First-principles data

Calculations on Li₃Te₂ (space group C2/m, #12) with r²SCAN yield a V/N of 25 Å3/atom.
Calculations on CrVO4 (space group Pmn21) with r²SCAN+U yield an E(lowest non-altermagnetic order) − E(lowest altermagnetic order) of -47.6 meV per magnetic atom.